MnHC2O3 (P21/c, No. 14), temperature: 300 K
functional: r²SCAN
a-axis lattice thermal conductivity of a single 100 nm grain: 1.8 W/(m·K)
κL along b in a single 100 nm grain: 1.6 W/(m·K)
κL along c in a single 100 nm grain: 1.8 W/(m·K)

hexagonal perovskite Ba3MgRu2O9, temperature: 600 K
functional: r²SCAN
a-axis lattice thermal conductivity of a single 100 nm grain: 1.8 W/(m·K)
κL along b in a single 100 nm grain: 1.8 W/(m·K)
κL along c in a single 100 nm grain: 1.9 W/(m·K)